{"formula": "chemisorbed N atom on cyclopentadienyl-modified Rh(111) (1.9 ligands/nm²)", "case": "in-plane cell area 1.57 nm²", "xc": "optB88-vdW//rev-vdW-DF2", "remark": "the same calculation in rev-vdW-DF2 missed its lab check on clean surfaces; the clean surface's cell may differ in width", "change in adsorption energy from the clean surface (positive if weaker) [eV]": 0.00}
{"formula": "Ti(N(CH3)2)2Cl2 adsorbed on Al-terminated γ-TiAl(110) precovered with 3.7 N(CH3)2 per nm²", "case": "1.37 nm² cell", "xc": "RPBE//rev-vdW-DF2", "remark": "the same calculation in rev-vdW-DF2 missed its lab check on clean surfaces; it binds differently on the clean surface", "change in adsorption energy from the clean surface (positive if weaker) [eV]": 0.99}
{"formula": "SiH3CH3 adsorbed on Si-terminated NbSi2(10-12) precovered with 16.3 F per nm²", "case": "1.53 nm² cell", "xc": "r²SCAN+rVV10//rev-vdW-DF2", "remark": "the same calculation in rev-vdW-DF2 missed its lab check on clean surfaces; the surface itself rearranges; it may split as it lands; the layer has a lower arrangement that the search missed; may include a further rebuilding of the surface; it binds differently on the clean surface", "change in adsorption energy from the clean surface (positive if weaker) [eV]": 0.58}
{"formula": "RhF6 adsorbate on RhSi(011) in the MnP structure type (axis setting b < a < c), Si-terminated and precovered with 7.6 I atoms per nm²", "case": "in-plane cell area 1.58 nm²", "xc": "r²SCAN+rVV10//rev-vdW-DF2", "remark": "the same calculation in rev-vdW-DF2 missed its lab check on clean surfaces; the layer rearranges into a higher form than its reference, and a lower one may exist; it may split as it lands", "change in adsorption energy from the clean surface (positive if weaker) [eV]": 2.13}
{"formula": "SiH3N(CH3)2/CH2CHCH2-covered δ-Ni2Si(100) (b < a < c, Ni-terminated, 2.9 CH2CHCH2/nm²)", "case": "in-plane cell area 1.05 nm²", "xc": "optB88-vdW//rev-vdW-DF2", "remark": "the same calculation in rev-vdW-DF2 missed its lab check on clean surfaces; the layer rearranges into a higher form than its reference, and a lower one may exist; it may split as it lands; an adsorbed state may be short-lived", "change in adsorption energy from the clean surface (positive if weaker) [eV]": 0.84}
{"formula": "HCO* on Mo(110) at an acac precoverage of 2.3 nm⁻²", "case": "1.75 nm² cell, acac: acetylacetonate", "xc": "rev-vdW-DF2", "remark": "this method missed its lab check on clean surfaces; the layer rearranges into a higher form than its reference, and a lower one may exist; the layer has a lower arrangement that the search missed; the clean surface's cell may differ in width", "change in adsorption energy from the clean surface (positive if weaker) [eV]": 0.37}
{"formula": "WO2Cl2 adsorbed on Si-terminated tetragonal WSi2(112) precovered with 7.2 H per nm²", "case": "1.24 nm² cell", "xc": "optB88-vdW//rev-vdW-DF2", "remark": "the same calculation in rev-vdW-DF2 missed its lab check on clean surfaces; the layer rearranges into a higher form than its reference, and a lower one may exist; it may split as it lands", "change in adsorption energy from the clean surface (positive if weaker) [eV]": 0.35}
{"formula": "AlI3 adsorbate on Al/Ni-terminated NiAl(110) with a preadsorbed iPr-amd density of 1.2 nm⁻²", "case": "1.64 nm² cell, iPr-amd: N,N'-diisopropylacetamidinate", "xc": "optB88-vdW//rev-vdW-DF2", "remark": "the same calculation in rev-vdW-DF2 missed its lab check on clean surfaces; a bond is so stretched that an adsorbate may be little more than its pieces; an adsorbed state may be short-lived; it may split as it lands; the clean surface's cell may differ in width", "change in adsorption energy from the clean surface (positive if weaker) [eV]": 0.25}
{"formula": "CH2 on Ir(111) with 2.9 preadsorbed CH2CHCH2 per nm²", "case": "in-plane cell area 1.03 nm²", "xc": "optB88-vdW//rev-vdW-DF2", "remark": "the same calculation in rev-vdW-DF2 missed its lab check on clean surfaces; an adsorbed state may be short-lived", "change in adsorption energy from the clean surface (positive if weaker) [eV]": 0.03}
{"formula": "SiH2I2 adsorbed on Si-terminated Mo3Si(110) precovered with 5.9 I per nm²", "case": "in-plane cell area 1.35 nm²", "xc": "optB88-vdW//rev-vdW-DF2", "remark": "the same calculation in rev-vdW-DF2 missed its lab check on clean surfaces; an adsorbed state may be short-lived; it may split as it lands; it binds differently on the clean surface", "change in adsorption energy from the clean surface (positive if weaker) [eV]": 1.22}
{"formula": "SiH2CH3 adsorbed on Si-terminated tetragonal MoSi2(112) precovered with 2.4 (CH3)3CN per nm²", "case": "1.65 nm² cell", "xc": "rev-vdW-DF2", "remark": "this method missed its lab check on clean surfaces; the clean surface's cell may differ in width", "change in adsorption energy from the clean surface (positive if weaker) [eV]": 0.55}
{"formula": "AlCl3 coadsorbed with a pre-existing Cp adlayer (3.0 per nm²) on Al/Sc-terminated Al3Sc(111)", "case": "in-plane cell area 2.03 nm²", "xc": "r²SCAN+rVV10//rev-vdW-DF2", "remark": "the same calculation in rev-vdW-DF2 missed its lab check on clean surfaces; the surface itself rearranges; may include a further rebuilding of the surface; the clean surface's cell may differ in width", "change in adsorption energy from the clean surface (positive if weaker) [eV]": 0.36}
{"formula": "Al(CH3)2Cl* on Al-terminated Al3Ti(110) precovered by N(CH3)2* at 3.6 nm⁻²", "case": "in-plane cell area 1.4 nm²", "xc": "optB88-vdW//rev-vdW-DF2", "remark": "the same calculation in rev-vdW-DF2 missed its lab check on clean surfaces; an adsorbed state may be short-lived; an adsorbate has partly split; it binds differently on the clean surface", "change in adsorption energy from the clean surface (positive if weaker) [eV]": 0.32}
{"formula": "SiHCl2* on iPr-DAD-precovered Si-terminated CoSi2(111) (0.7 iPr-DAD per nm²)", "case": "1.49 nm² cell, iPr-dad: 1,4-diisopropyl-1,4-diazabutadiene", "xc": "optB88-vdW//rev-vdW-DF2", "remark": "the same calculation in rev-vdW-DF2 missed its lab check on clean surfaces; the clean surface's cell may differ in width", "change in adsorption energy from the clean surface (positive if weaker) [eV]": -0.26}
{"formula": "HCl adsorbed on (100)-oriented, Co/Si-terminated CoSi after prior adsorption of 15.4 H atoms per nm²", "case": "in-plane cell area 1.17 nm²", "xc": "rev-vdW-DF2", "remark": "this method missed its lab check on clean surfaces; it binds differently on the clean surface", "change in adsorption energy from the clean surface (positive if weaker) [eV]": 0.16}
{"formula": "AlH(CH3)2 adsorbed on Al-terminated Al3Ta(110) precovered with 5.7 I per nm²", "case": "in-plane cell area 1.4 nm²", "xc": "r²SCAN+rVV10//rev-vdW-DF2", "remark": "the same calculation in rev-vdW-DF2 missed its lab check on clean surfaces; an adsorbed state may be short-lived; it binds differently on the clean surface", "change in adsorption energy from the clean surface (positive if weaker) [eV]": 0.40}
{"formula": "Al(CH3)3 adsorbed on Al-terminated RuAl(100) precovered with 14.9 F per nm²", "case": "in-plane cell area 1.07 nm²", "xc": "r²SCAN+rVV10//rev-vdW-DF2", "remark": "the same calculation in rev-vdW-DF2 missed its lab check on clean surfaces; the surface itself rearranges; it binds differently on the clean surface", "change in adsorption energy from the clean surface (positive if weaker) [eV]": 0.86}
{"formula": "N2O on Ru(0001) with 5.9 preadsorbed CH3 per nm²", "case": "in-plane cell area 1.02 nm²", "xc": "rev-vdW-DF2", "remark": "this method missed its lab check on clean surfaces; an adsorbed state may be short-lived", "change in adsorption energy from the clean surface (positive if weaker) [eV]": 0.12}
{"formula": "Si2H6 adsorbed on the PF3-precovered (2.6 nm⁻²), Ni/Si-terminated NiSi(111) surface", "case": "in-plane cell area 1.16 nm²", "xc": "optB88-vdW//rev-vdW-DF2", "remark": "the same calculation in rev-vdW-DF2 missed its lab check on clean surfaces; an adsorbed state may be short-lived; it binds differently on the clean surface", "change in adsorption energy from the clean surface (positive if weaker) [eV]": -0.20}
{"formula": "Ru(CO)4 adsorbate on RuSi(110) in the CsCl structure, terminated by both Ru and Si, carrying 14.4 preadsorbed Si per nm²", "case": "in-plane cell area 0.97 nm²", "xc": "RPBE//rev-vdW-DF2", "remark": "the same calculation in rev-vdW-DF2 missed its lab check on clean surfaces; an adsorbed state may be short-lived; it may split as it lands", "change in adsorption energy from the clean surface (positive if weaker) [eV]": 1.04}
{"formula": "PtCl2(CO)2 adsorbed on silicon-terminated PtSi(011) (lattice axes b < a < c) with a precoverage of 5.7 I per nm²", "case": "in-plane cell area 1.58 nm²", "xc": "optB88-vdW//rev-vdW-DF2", "remark": "the same calculation in rev-vdW-DF2 missed its lab check on clean surfaces; the surface itself rearranges; it may split as it lands; a pose with a barely broken bond is lower; an adsorbed state may be short-lived; the clean surface was searched harder than the layer; it binds differently on the clean surface", "change in adsorption energy from the clean surface (positive if weaker) [eV]": 1.11}
{"formula": "Ti(CH3CH(CH3)O)4 adsorbed on Si-terminated C54-TiSi2(111) precovered with 3.3 N(CH3)2 per nm²", "case": "in-plane cell area 1.82 nm²", "xc": "rev-vdW-DF2", "remark": "this method missed its lab check on clean surfaces; it binds differently on the clean surface", "change in adsorption energy from the clean surface (positive if weaker) [eV]": 1.07}